* Cs$_2$F$_{12}$NaV$_3$ in No. 148: r2SCAN+U formation enthalpy -3.2 eV atom⁻¹
* KTe2O6 in C2/m: DFT (r2SCAN) oxygen 2p occupation number per atom 5.0, oxygen 2p band centre (filled states only, valence band top at zero) -3.12 eV
* RhTaZr$_2$ in No. 123: DFT (r2SCAN) average QTAIM atomic volume of Zr 14.9 Å3, average QTAIM atomic volume of Ta 23.7 Å3, average QTAIM atomic volume of Rh 22.2 Å3
* AlInS$_2$ in No. 12: r2SCAN+rVV10 volume per atom 25 Å³ per atom
* grumiplucite (Bi$_2$HgS$_4$): r2SCAN+rVV10 shear modulus 14.8 GPa, Young's modulus 39.0 GPa, Poisson's ratio ν 0.32, D$_{calc}$ 6.99 g/cm³, bulk modulus B 36.0 GPa, elastic anisotropy index Aᵁ 1.9; vs experimental value: density = 7 g/cm³ (grumiplucite, calculated from X-ray cell)
* AgMg$_{11}$Y in No. 12: DFT (r2SCAN) unscreened Drude plasma frequency ħω_p 4.44 eV, minimum unscreened plasma energy over polarizations 4.03 eV, first (lowest) plasmon energy 10.72 eV, plasmonic quality factor −ε$_1$/ε$_2$ at 633 nm 0.80, solar absorptance of an opaque sample 24 %, VLT (10 nm film) 18 %
* Ag3Au13 in Amm2: DFT (r2SCAN) ρλ product along the least favorable axis 10.5 ×10⁻¹⁶ Ω m²
* Ag$_4$AlGa$_5$ in No. 10: DFT (r2SCAN) imaginary dielectric function ε$_2$ (interband only) at 3 eV 11, imaginary dielectric function ε$_2$ (interband only) at 5 eV 3.2
* K$_5$S$_5$U in No. 12: r2SCAN+rVV10 m$_e$* along b 2.5 m₀
* AuPt in No. 166: DFT (r2SCAN) volume per atom 16 Å³ per atom
* CsMnSb in P4/nmm: r2SCAN+rVV10 antimony 5p occupation number per atom 4.6, antimony 5p band centre (filled states only, valence band top at zero) -1.81 eV
* Ba$_4$CeO$_{12}$Rh$_3$ in No. 12: DFT (r2SCAN) average QTAIM atomic volume of Ba 22.9 Å3, average QTAIM atomic volume of Ce 14.7 Å3, average QTAIM atomic volume of Rh 10.3 Å3, average QTAIM atomic volume of O 12.8 Å3
* O$_{10}$PaTh$_4$ in No. 87: DFT (r2SCAN) volume per atom 14 Å³ per atom
* Ag2MgFeF7 in Imma: r2SCAN+U volume per atom 13 Å³ per atom
* Pb2Sc4N in I4/mmm: DFT (r2SCAN) PDOS(E$_F$) of scandium 3d orbitals per eV per atom of Sc 1.04, PDOS(E$_F$) of lead 6s orbitals per eV per atom of Pb 0.008, PDOS(E$_F$) of lead 6p orbitals per eV per atom of Pb 0.098, PDOS(E$_F$) of nitrogen 2p orbitals per eV per atom of N 0.028
* C$_{32}$H$_{26}$N$_2$O$_4$ in No. 2: hybrid DFT (HSE06) calculated E$_g$ (direct) 1.39 eV, calculated band gap with SOC 1.38 eV
* Au$_2$Pd$_9$Sc in No. 123: DFT (r2SCAN) shear modulus 49.9 GPa, Young's modulus 137 GPa, Poisson's ratio ν 0.37, D$_{calc}$ 12.4 g/cm³, bulk modulus B 171 GPa, elastic anisotropy index Aᵁ 1.4
* P3BrCl14 in I4/m: r2SCAN+rVV10 D$_{calc}$ 2.45 g/cm³
* Sr2MnRh3Ge4 in P-4m2: DFT (r2SCAN) formation enthalpy -0.6 eV atom⁻¹
* CoIrZr$_3$ in No. 12: DFT (r2SCAN) ρλ product along the least favorable axis 22.4 ×10⁻¹⁶ Ω m², spin polarization of the current 5 %
* AuO$_6$SrTe in No. 5: DFT (r2SCAN) bulk modulus K 94 GPa
* AlCo$_9$V$_2$ in No. 123: DFT (r2SCAN) 400–700 nm absorption cross section per volume of a sphere in water in the small-particle limit 9.3 μm²/μm³, 700–1350 nm absorption cross section per volume of a sphere in water in the small-particle limit 2.7 μm²/μm³
* FeSn3(PO4)6 in R3: r2SCAN+U bulk/shear modulus ratio 1.42, v$_l$ 5.38 km s⁻¹, transverse speed of sound 3.24 km s⁻¹, average acoustic velocity 3.59 km s⁻¹, Θ$_D$ 444 K, minimum lattice contribution to the thermal conductivity 1.1 W m⁻¹ K⁻¹
* Mg$_4$MnPt$_5$ in No. 123: DFT (r2SCAN) PDOS(E$_F$) of manganese 3d orbitals per eV per atom of Mn 0.20, PDOS(E$_F$) of platinum 5d orbitals per eV per atom of Pt 0.12